{"compound": "amorphous mixed oxide of indium, gallium and zinc in the atomic proportions 4:2:3", "system": "O atom (bonded to 4 In; 3.93 Å from the defect) at an O vacancy (charge 0; the missing O was bonded to 1 In, 1 Ga and 2 Zn; nearest metals Ga at 1.5 Å, Zn at 1.7 Å, Zn at 2.1 Å, In at 2.4 Å and Zn at 3.4 Å)", "method": "HSE06 on r2SCAN geometries", "remark": "such values missed their lab check; a learned potential made the glass", "quadrupole coupling C_Q of ¹⁷O [MHz]": 2.60}
{"compound": "amorphous In-Ga-Zn oxide (In:Ga:Zn = 1:4:1)", "system": "O atom (bonded to 3 Ga and 1 Zn; 2.77 Å from the defect) at an O vacancy with one H 2.0 Å away (charge -1; as H on metal; the missing O was bonded to 1 In and 2 Ga; the metals nearest to the vacant site are Ga at 1.5 Å, In at 1.6 Å, Ga at 2.3 Å, Ga at 3.3 Å and Zn at 3.6 Å)", "method": "HSE06 on r2SCAN geometries", "remark": "such values missed their lab check; a learned potential made the glass; metals trap two of the electrons, and in HSE06 such forms are almost never as stable as charge +1", "quadrupole coupling C_Q of ¹⁷O [MHz]": -3.46}
{"compound": "amorphous mixed oxide of indium, gallium and zinc in the atomic proportions 5:1:3", "system": "O atom (bonded to 2 Ga and 1 Zn; 3.70 Å from the defect) at interstitial H (charge -1; as a hydroxyl; nearest metals Zn at 2.6 Å, In at 2.6 Å, Ga at 2.6 Å, Zn at 2.6 Å and Ga at 2.7 Å)", "method": "HSE06 on r2SCAN geometries", "remark": "such values missed their lab check; a learned potential made the glass; it may ionize in a larger cell; metals trap two of the electrons, and in HSE06 such forms are almost never as stable as charge +1; includes a lasting rearrangement of the glass", "quadrupole coupling C_Q of ¹⁷O [MHz]": 3.42}
{"compound": "a-In-Ga-O (cation ratio In:Ga = 1:2)", "system": "O atom (bonded to 2 In and 1 Ga; 2.48 Å from the defect) at interstitial H (charge +1; as a hydroxyl; nearest metals Ga at 2.3 Å, Ga at 2.4 Å, In at 2.5 Å, Ga at 3.0 Å and In at 3.0 Å)", "method": "HSE06 on r2SCAN geometries", "remark": "such values missed their lab check; a learned potential made the glass", "quadrupole coupling C_Q of ¹⁷O [MHz]": -3.94}